Calculations on wurtz-stannite Cu2FeSiS4 with r²SCAN yield a compression modulus of 85 GPa.